Calculated properties

monoclinic RbAg$_2$BrCl$_2$ (No. 11) was studied in r²SCAN+rVV10, where its energy separation between the two highest valence bands equals 0.00 eV.

cubic Ba$_4$LaBi$_3$O$_{12}$ (No. 229) was studied in HSE06, where its theoretical E$_{gap}$ equals 0.00 eV.

Within HSE06, LaMnO3 (P4/mbm) is found to have a size of the largest magnetic moment inside any manganese atomic sphere of 3.50 μ_B. In the lab, LaMnO3 (Pnma) shows an ordered moment of 3.7 μB (for Mn).

Sm3Ti3O8Se2 (P21/m) was studied in r²SCAN+U shifted to the HSE06 gap, where its RI at 589 nm (24° from the c axis) equals 2.36, its n (E ∥ b, λ = 589 nm) equals 2.45 and its refractive index at 589 nm for light polarized at 46° to a equals 2.68.

tetragonal La$_2$RhAu$_3$Al$_4$ (No. 115) was studied in r2SCAN, where its La 5d PDOS at E$_F$ (states/eV/La atom) equals 0.92, its La 4f PDOS at E$_F$ (states/eV/La atom) equals 0.076, its Rh 4d PDOS at E$_F$ (states/eV/Rh atom) equals 0.78, its Au 5d PDOS at E$_F$ (states/eV/Au atom) equals 0.10 and its Al 3p PDOS at E$_F$ (states/eV/Al atom) equals 0.51.

Mg2CoNiGe2 (Ibam) was studied in r2SCAN, where its zz component of the Ge electric-field-gradient tensor in its principal axis system equals -2.46 ×10²¹ V/m², its germanium electric field gradient (EFG) asymmetry parameter equals 0.12, its absolute value of eQV_zz/h at the germanium nucleus equals 11.7 MHz and its frequency of the uppermost Ge NQR line equals 1.94 MHz.

monoclinic ErAgW$_2$O$_8$ (No. 12) was studied in r²SCAN shifted to the HSE06 gap, where its n (E ∥ b, λ = 589 nm) equals 2.18, its RI at 589 nm (16° from the c axis) equals 2.20 and its refractive index at 589 nm for light polarized at 21° to a equals 2.23.

monoclinic RuOF (No. 14) was studied in r2SCAN, where its colour parameter L* equals 65, its colour parameter a* equals 3, its b* value equals 7 and its C* equals 8.